{"compound": "one adsorbed Sb atom on an Mo(211) substrate", "method": "transition-state theory on RPBE with r²SCAN+rVV10's prefactor", "remark": "the same calculation in r2SCAN+rVV10 missed its lab check on barriers", "jump rate per path in the next-easiest direction after the easiest at 25 °C [s⁻¹]": 7.8e-11, "jump rate per path in the next-easiest direction after the easiest at 100 °C [s⁻¹]": 2.4e-06, "jump rate per path in the next-easiest direction after the easiest at 250 °C [s⁻¹]": 0.33, "jump rate per path in the next-easiest direction after the easiest at 400 °C [s⁻¹]": 230}